When a neutral Ga vacancy defect (site 1 of 2) in Ga3AlAs4 (gallium aluminum arsenide) (space group P-4m2, no. 115) (32-atom supercell at +1% equibiaxial strain parallel to (001), pure elements as reservoirs) is calculated with PET-OMAD-S (machine-learned potential), the formation energy E_f is 3.2 eV.